First-principles data

[GFN1-xTB (tight binding)] InGaAl5As7 in Cm, uniaxially strained by +2% along [010]: ΔE vs. the undeformed cell = 1.708 meV/atom, uniaxial stress (+ tensile, − compressive) = 1.181 GPa